According to HSE06 on r²SCAN geometries, an In atom (bonded to 5 O and 1 H; to 6 O without the defect; 2.28 Å from the defect) at an O vacancy holding one H (charge +1; as H on metal; the missing O was bonded to 1 In, 2 Ga and 1 Zn; nearest metals Ga at 1.8 Å, Zn at 2.1 Å, In at 2.3 Å, Ga at 2.3 Å and Ga at 3.4 Å) in amorphous InGaZnO4 (remark: such values missed their lab check, which had only other elements; a learned potential made the glass; the sign means little, as η is near 1) has a quadrupole coupling constant C_Q of ¹¹⁵In of 264 MHz.